YScTe3(010) (space group P21/m), d_slab = 4.2 Å
functional: HISS+SOC
remark: doubtful: it includes the strain energy of another functional's geometry
surface energy σ: 0.40 J m-2